Calculated properties

Compound	Case	Method	Remark	net per-cycle Rh growth at 100 °C [atoms/nm²]	net per-cycle Rh growth at 200 °C [atoms/nm²]
three-step thermal Rh ALD on Rh(111) (Rh(Me-amd)(CO)2 → HI → H2)	doses: 10 Pa for 2 s then 100 Pa for 10 s then 100 Pa for 10 s, with 5 s purges, Me-amd: N,N'-dimethylacetamidinate	a mean-field microkinetic model on optB88-vdW//rev-vdW-DF2 (worse than guessing on published processes)	this model missed its lab check; the model has no sink for the precursor's carbon, so any that stays limits growth; no growth of Rh; that may be false, as this functional puts deposition too far uphill	0.00	0.0096